Compound & Space group & System & Method & Remark & Result & experiment \\
\hline
monoclinic HfO$_2$ & P2$_1$/c & Si$_{\mathrm{i}}$ center & r2SCAN, against HSE06's band edges & - & defect's donor level, below the conduction-band bottom 1.13 eV; defect's deepest level, from the nearer band edge 2.50 eV & - \\
NiSnCl6 & P-31c & - & r2SCAN+U+rVV10 & - & bulk modulus 21 GPa & - \\
O15 Sr1 V10 & Cmce & - & r2SCAN+U & the magnetic order is undecided & net moment 0.00 μB/atom & - \\
(201)-oriented pyrite-type RhTe$_2$ surface & - & - & r2SCAN meta-GGA & - & work function 4.75 eV & - \\
(100)-oriented Ga1 Sr1 Zn3 surface & I-4m2 & - & r2SCAN meta-GGA & - & surface energy 0.93 J/m2 & - \\
Hf12 O32 Sn3 Tc1 & C2 & - & PBE0 & - & density 8.88 g/cm³; energy above competing phases 36 meV/atom & - \\
In1 O19 Ta7 & P-6c2 & - & HSE06 hybrid DFT & - & calculated band gap 3.69 eV & - \\
Cd1 Mg5 S6 & C2/m & - & r2SCAN meta-GGA & - & shear modulus 53 GPa; Young's modulus 130 GPa & - \\
Cl1 Cs2 H1 O1 & P2$_1$/m & - & r2SCAN+rVV10 & - & density 4.22 g/cm³; energy above competing phases 31 meV/atom; cohesive energy 3.40 eV/atom & - \\
Ta2Nb5W5 & C2/m & (31-3) surface & r2SCAN meta-GGA & - & work function 4.67 eV & - \\
8H-SiC & - & start: r²SCAN & GW (G0W0@r2SCAN) & - & calculated band gap 3.02 eV & band gap = 2.86 eV (8H, indirect, exciton gap) \\
S5 Sb2 Sr2 & Pca2$_1$ & - & HSE06 hybrid DFT & - & calculated band gap 1.82 eV & - \\